LAK on r2SCAN geometries predicts that a Ga atom (bonded to 4 O; 3.72 Å from the defect) at an O vacancy holding two H (charge +2; as one H on metal and a hydroxyl; the missing O was bonded to 2 In and 1 Ga; nearest metals Ga at 1.8 Å, In at 2.1 Å, In at 3.0 Å, Ga at 3.7 Å and Ga at 3.7 Å) in amorphous InGaZnO4 (remark: such values missed their lab check; a learned potential made the glass) has a quadrupole coupling C_Q of ⁷¹Ga of -14.2 MHz.